First-principles data

formula; symmetry; method; remark; K/μ; longitudinal sound velocity [km s⁻¹]; shear wave velocity [km s⁻¹]; average speed of sound [km s⁻¹]; T_Debye [K]; κ_L,min [W/(m K)]
Ba2CrSnO6; I4/mmm; r2SCAN+U; -; 1.51; 6.70; 3.97; 4.40; 556; 1.5
TiAl3-type Pd3Tl; I4/mmm; r2SCAN; metallic, and in good metals electrons carry most of the heat; 3.61; 3.95; 1.78; 2.00; 234; 0.64
Ca2RhSi; R3m; r2SCAN+rVV10; metallic, and in good metals electrons carry most of the heat; 2.99; 4.06; 1.95; 2.20; 217; 0.49
Ti8V2Fe; C2/m; r2SCAN; metallic, and in good metals electrons carry most of the heat; 2.35; 5.76; 3.00; 3.36; 394; 1.0
TaNb2Zn; P4/mmm; r2SCAN; metallic, and in good metals electrons carry most of the heat; 3.32; 4.74; 2.20; 2.47; 286; 0.77
Ca8Zn3CoSi8O28; P-4; r2SCAN+U; -; 2.60; 6.64; 3.35; 3.76; 479; 1.4
Mg2Ag3Zn; Cmmm; r2SCAN; metallic, and in good metals electrons carry most of the heat; 2.42; 4.15; 2.14; 2.40; 277; 0.71
Y4Ir2Zn; R-3m; r2SCAN; metallic, and in good metals electrons carry most of the heat; 3.18; 4.01; 1.89; 2.12; 222; 0.54